DFT results

We ran r2SCAN on orthorhombic KInGe3Si2 (Cmc21, orthorhombic) and found that its bulk modulus is 57 GPa.

We ran r2SCAN on orthorhombic MgO2 (Pbca, orthorhombic) and found that its bulk modulus is 141 GPa.

When rhombohedral LiScTi2O6 (R3, rhombohedral) is calculated with r2SCAN, the bulk modulus is 151 GPa.

We ran r2SCAN on hexagonal Na3Be3GeAs2 (P-62m, hexagonal) and found that its bulk modulus is 45 GPa.

When rhombohedral LaCuO3 is calculated with r2SCAN, the bulk modulus is 175 GPa.

We ran r2SCAN on hexagonal Hf2BeB3 (P-6m2, hexagonal) and found that its bulk modulus is 222 GPa.

When monoclinic Mg4Al2Te7 (Cc, monoclinic) is calculated with r2SCAN, the bulk modulus is 30 GPa.

When scheelite-type CaZnF4 is calculated with r2SCAN, the bulk modulus is 78 GPa.

When triclinic Li5Ti4Nb5SiO25 (P1, triclinic) is calculated with r2SCAN, the bulk modulus is 153 GPa.

We ran r²SCAN+U on cubic MoO2 (Fm-3m, cubic) and found that its bulk modulus is 289 GPa.

When Bi2ZrO4Cl2 (I4/mmm) is calculated with r2SCAN, the bulk modulus is 54 GPa.

We ran r2SCAN on orthorhombic Sr2LaO3 (Immm, orthorhombic) and found that its bulk modulus is 106 GPa.

We ran r²SCAN+rVV10 on rhombohedral Ta2FeCoSnSb (R3m, rhombohedral) and found that its bulk modulus is 189 GPa.

We ran r²SCAN+D4 on tetragonal Ti2OTe2 (I4/mmm, tetragonal) and found that its bulk modulus is 39 GPa.

We ran r²SCAN+U on K2CuNpO6 (I4/m) and found that its bulk modulus is 58 GPa.

We ran r2SCAN on monoclinic Cs5KTi2O7 (P21, monoclinic) and found that its bulk modulus is 34 GPa.